Calculated properties

an extra Ag atom in silicon-rich hydrogenated amorphous silicon nitride (SiN:H) with 13% H, charge +1, mean over cells
functional: r²SCAN
remark: not checked against measurements; the glass is a bond-switching model; a lower path may be missing
effective migration barrier over 10 Å, measured from the lowest site: 1.94 eV

excess Hf atom in non-crystalline InGaZnO<sub>4</sub>, charge +4, mean over cells
functional: r²SCAN
remark: not checked against measurements; a learned potential made the glass; a lower path may be missing
effective migration barrier over 10 Å, measured from the lowest site: 4.47 eV

excess Hf atom in non-crystalline Si<sub>3</sub>N<sub>4</sub>, charge 0, mean over cells
functional: r²SCAN
remark: not checked against measurements; a learned potential made the glass; the guest binds to a flaw of the glass in some cells; a lower path may be missing
effective migration barrier over 10 Å, measured from the lowest site: 5.84 eV

excess Li atom in non-crystalline HfAl<sub>2</sub>O<sub>5</sub>, charge +1, mean over cells
functional: r²SCAN
remark: not checked against measurements; a learned potential made the glass
effective migration barrier over 10 Å, measured from the lowest site: 1.85 eV

one Co atom inserted into an a-C:H network containing 36% hydrogen, charge 0, mean over cells
functional: PBEsol on r2SCAN geometries
remark: not checked against measurements; the glass is a bond-switching model; charge or spin leaves the guest in some cells; the glass settles at the lowest site, which raises the barrier; a lower path may be missing
effective migration barrier over 10 Å, measured from the lowest site: 2.26 eV

extra W atom in amorphous SiOₓ with x = 1.5, charge 0, mean over cells
functional: r²SCAN
remark: not checked against measurements; the glass is a bond-switching model; an electronic state is unsure
effective migration barrier over 10 Å, measured from the lowest site: 3.54 eV

excess Co atom in non-crystalline Al<sub>2</sub>SiO<sub>5</sub>, charge 0, mean over cells
functional: r2SCAN+rVV10 on r2SCAN geometries
remark: not checked against measurements; a learned potential made the glass; an electronic state is unsure
effective migration barrier over 10 Å, measured from the lowest site: 1.64 eV

an extra Ag atom in amorphous InGaZnO4, charge +2, mean over cells
functional: PBEsol on r2SCAN geometries
remark: not checked against measurements; a learned potential made the glass
effective migration barrier over 10 Å, measured from the lowest site: 2.15 eV

Ga_i in a-SiBCN:H (8% H), charge +1, mean over cells
functional: r2SCAN+rVV10 on r2SCAN geometries
remark: not checked against measurements; the glass is a bond-switching model; the guest binds to a flaw of the glass in some cells
effective migration barrier over 10 Å, measured from the lowest site: 1.83 eV

excess Ni atom in non-crystalline Zn<sub>2</sub>SiO<sub>4</sub>, charge +2, mean over cells
functional: HSE06 on r2SCAN geometries
remark: not checked against measurements; a learned potential made the glass
effective migration barrier over 10 Å, measured from the lowest site: 2.50 eV

excess Ca atom in non-crystalline In<sub>2</sub>O<sub>3</sub>, charge +2, mean over cells
functional: r²SCAN
remark: not checked against measurements; a learned potential made the glass
effective migration barrier over 10 Å, measured from the lowest site: 2.76 eV

interstitial Sc impurity in hydrogenated silicon nitride dielectric (amorphous SiN:H, [H] = 20 at.%), charge +1, mean over cells
functional: r²SCAN
remark: not checked against measurements; the glass is a bond-switching model; a lower path may be missing; the guest binds to a flaw of the glass in some cells
effective migration barrier over 10 Å, measured from the lowest site: 3.77 eV

excess Co atom in non-crystalline GeO<sub>2</sub>, charge 0, mean over cells
functional: r²SCAN
remark: not checked against measurements; a learned potential made the glass; charge or spin leaves the guest in some cells
effective migration barrier over 10 Å, measured from the lowest site: 2.77 eV

an extra Zn atom in amorphous Na2Si2O5, charge +2, mean over cells
functional: r2SCAN+rVV10 on r2SCAN geometries
remark: not checked against measurements; a learned potential made the glass; a lower path may be missing
effective migration barrier over 10 Å, measured from the lowest site: 1.75 eV

an extra Ir atom in porous organosilicate glass (SiCOH) with two methyl groups to three Si, charge 0, mean over cells
functional: r2SCAN+rVV10 on r2SCAN geometries
remark: not checked against measurements; the glass is a bond-switching model; a saddle is unconfirmed
effective migration barrier over 10 Å, measured from the lowest site: 2.04 eV

excess Sb atom in non-crystalline AlN, charge +1, mean over cells
functional: PBEsol on r2SCAN geometries
remark: not checked against measurements; a learned potential made the glass; a lower path may be missing
effective migration barrier over 10 Å, measured from the lowest site: 5.33 eV

an extra La atom in amorphous La2Si2O7, charge +3, mean over cells
functional: PBEsol on r2SCAN geometries
remark: not checked against measurements; a learned potential made the glass
effective migration barrier over 10 Å, measured from the lowest site: 3.84 eV

interstitial Mo in Si-rich a-SiN:H (13 at.% H), charge 0, mean over cells
functional: r²SCAN
remark: not checked against measurements; the glass is a bond-switching model; a lower path may be missing
effective migration barrier over 10 Å, measured from the lowest site: 3.50 eV

excess Cs atom in non-crystalline Si<sub>2</sub>N<sub>2</sub>O, charge +1, mean over cells
functional: r²SCAN
remark: not checked against measurements; a learned potential made the glass; the guest binds to a flaw of the glass in some cells; the glass settles at the lowest site, which raises the barrier; a lower path may be missing
effective migration barrier over 10 Å, measured from the lowest site: 7.50 eV

an extra Ni atom in amorphous Ta2O5, charge +2, mean over cells
functional: PBEsol on r2SCAN geometries
remark: not checked against measurements; a learned potential made the glass
effective migration barrier over 10 Å, measured from the lowest site: 1.43 eV

excess Ga atom in non-crystalline Al<sub>3</sub>O<sub>3</sub>N, charge +1, mean over cells
functional: PBEsol on r2SCAN geometries
remark: not checked against measurements; a learned potential made the glass; a lower path may be missing
effective migration barrier over 10 Å, measured from the lowest site: 2.77 eV

an extra In atom in amorphous La2Si2O7, charge +1, mean over cells
functional: DD-PBE0 on r2SCAN geometries
remark: not checked against measurements; a learned potential made the glass; a lower path may be missing
effective migration barrier over 10 Å, measured from the lowest site: 2.60 eV

excess Co atom in non-crystalline HfSiO<sub>4</sub>, charge 0, mean over cells
functional: r²SCAN
remark: not checked against measurements; a learned potential made the glass; charge or spin leaves the guest in some cells; an electronic state is unsure
effective migration barrier over 10 Å, measured from the lowest site: 1.22 eV

interstitial Mn atom in organosilicate glass (SiCOH) with CH3:Si = 1:1, charge 0, mean over cells
functional: r2SCAN+rVV10 on r2SCAN geometries
remark: not checked against measurements; the glass is a bond-switching model; an electronic state is unsure
effective migration barrier over 10 Å, measured from the lowest site: 2.23 eV